Computed values

compound  space group  case  method  remark  formation energy per atom [eV per atom]  expt.
ordered W<sub>0.5</sub>Mo<sub>0.5</sub>Pt  No. 123  -  rMS-RPBEl  -  -0.28  -
MoRhCoCu  No. 216  -  r²SCAN-L  not the ground state  0.09  -
Ba<sub>6</sub>Mo<sub>2</sub>N<sub>6</sub>O  No. 148  -  MS-PBEl  doubtful: it includes the strain energy of another functional's geometry  -0.93  -
Cs<sub>2</sub>NaAgF<sub>6</sub>  No. 225  -  r²SCAN  -  -2.33  -
Ir<sub>2</sub>CoRuSi<sub>2</sub>  No. 156  -  r²SCAN  -  -0.36  -
Sn<sub>2</sub>Hg<sub>2</sub>SeTe<sub>3</sub>  No. 139  -  PET-OMAD-S (machine-learned potential)  -  -0.20  -
BaMg<sub>2</sub>LaFe  No. 123  -  r²SCAN  -  0.20  -
Cu2HgSiS3Se  Cm  -  HSE06  -  -0.49  -
LiIr<sub>2</sub>AgO<sub>6</sub>  No. 146  -  MACE-MPA-0 (machine-learned potential)  -  -0.86  -
VNbWRu<sub>3</sub>  No. 99  -  revTPSS  doubtful: it includes the strain energy of another functional's geometry  -0.10  -
In2GaAlSb2As2  Cm  -  LDA  doubtful: it includes the strain energy of another functional's geometry  -0.18  -
Ti<sub>4</sub>NiAl<sub>5</sub>  No. 123  -  r²SCAN+rVV10  -  -0.50  -
InGa<sub>2</sub>  No. 139  -  BEEF-vdW  -  0.03  -
MoReTe<sub>4</sub>  No. 187  -  LDA  doubtful: it includes the strain energy of another functional's geometry  -0.04  -
MoSn<sub>3</sub>S<sub>7</sub>Te  No. 156  -  HSE06  doubtful: it includes the strain energy of another functional's geometry  -0.28  -
Nb<sub>2</sub>CSe<sub>2</sub>  No. 166  input structure in space group C2/m  rVV10  -  -0.76  -
PtAgCuAl  Pmmm  -  OFR2  -  -0.36  -
cubic CeAu₂In  Fm3̄m  -  optPBE-vdW  -  -0.66  -
chalcopyrite BeCN2  I-42d  -  MACE-MPA-0 (machine-learned potential)  -  -0.49  -
TaMnPd<sub>6</sub>  No. 123  -  r²SCAN  -  -0.49  -
Ta<sub>4</sub>Mn  No. 87  -  MACE-MPA-0 (machine-learned potential)  -  -0.07  -
In<sub>3</sub>TiCu<sub>2</sub>O<sub>6</sub>  No. 12  -  MACE-MPA-0 (machine-learned potential)  -  -1.38  -
Zr<sub>3</sub>NbAl<sub>2</sub>C<sub>2</sub>  No. 187  -  PBEsol  -  -0.68  -
Ba<sub>4</sub>Ti<sub>3</sub>Se<sub>10</sub>  No. 139  -  SevenNet-l3i5 (machine-learned potential)  -  -1.54  -
Ag<sub>2</sub>HfSO<sub>6</sub>  No. 146  -  PBEsol  -  -1.37  -
W5Mn  Cmmm  -  HSE06  doubtful  0.21  -
hexagonal ZnSe  -  hexagonal wurtzite as starting point  LDA  doubtful: it includes the strain energy of another functional's geometry  -0.64  ZnSe (F-43m): formation enthalpy = -38 kcal/mol, or -0.824 eV/atom (298 K)
InSn  No. 187  -  HSE06  doubtful: it includes the strain energy of another functional's geometry  0.11  -
Zr<sub>2</sub>CoAs<sub>2</sub>  No. 194  -  HSE06  -  -1.09  -
Ti<sub>5</sub>C<sub>4</sub>N  No. 71  -  OFR2  doubtful: it includes the strain energy of another functional's geometry  -1.26  -
monoclinic HfNbO₄  Pc  -  WC  doubtful: it includes the strain energy of another functional's geometry  -3.03  -
ordered Mg<sub>0.6</sub>Zn<sub>0.4</sub>Te  No. 8  -  PBEsol  -  -0.64  -